DFT results

formula; space group; case; functional; remark; isotropic ³¹P hyperfine coupling constant [MHz]; ³¹P anisotropic hyperfine coupling constant b (A∥ = a + 2b) [MHz]
zinc-blende GaP; F4̄3m, no. 216; Li dopant on a Ga site (LiGa), charge -1, spin 1/2, about C3v symmetry, nucleus: P with 3 Ga at 2.31 to 2.33 Å and 1 Li at 2.33 Å, 3.94 Å from the atom with the most spin, mean of 3 alike; HSE06; the isotropic part lacks core polarization; 23.5; 13.1